crystal, system, method, remark, Hf 4f7/2 XPS peak position on a binding-energy scale zeroed at the adsorbate-free surface's vacuum level and calibrated with one measured line [eV]
amorphous HfO2 with 6.7 OH per nm², "surface Hf atom (bonded to 7 O, and to F of the adsorbate; 4.4 Å below the adsorbate-free surface's top heavy atom; one of 2 alike) beside reacted ClF3 (split into ClF (with no bond to the surface) and 2 × F (on Hf)), coverage 0.84 per nm²", PBEsol ΔSCF on r2SCAN+rVV10 geometries, "its lab check passed, but had no case like this; one small patch, and a learned potential made the glass; its calibration, in a metal, may not carry over; other products may be lower; less sure for a transition metal in a compound", 20.25
low-cristobalite SiO₂ (101) facet terminated by single silanols at 4.9/nm², "Hf atom (in Cl2H2HfN; bonded to N and 2 Cl, and to 2 O of the surface) of the adsorbed product of the step O-HfCl3* + NH3 → O-HfCl2(NH2)* + HCl (earlier: HfCl4 binds at O-H and loses Cl as HCl), θ = 0.61 nm⁻²", HSE06 ΔSCF on r2SCAN+rVV10 geometries, "its lab check passed, but had no case like this; its calibration, in a metal, may not carry over; the product may have lower forms; less sure for a transition metal in a compound", 22.98